Computed values

r²SCAN ΔSCF on r²SCAN+rVV10 geometries predicts that a surface Hf atom (bonded to 5 O, and to O of the adsorbate; 0.9 Å below the adsorbate-free surface's top heavy atom) beside reacted acetic acid (split into C2H3O (on Hf and O) and OH (on Hf)) on clean m-HfO₂(001) (surface coverage 0.95 nm⁻²) (remark: its lab check passed, but had no case like this; the surface is metastable, as it has a lower form; other products may be lower; less sure for a transition metal in a compound) has a core-level Hf 4f7/2 binding-energy shift (relative to the substrate's own line) of -0.11 eV, an initial-state part of the Hf 4f7/2 shift (relative to the substrate's own line) of -0.31 eV and a final-state (screening) part of the Hf 4f7/2 shift (relative to the substrate's own line) of 0.20 eV.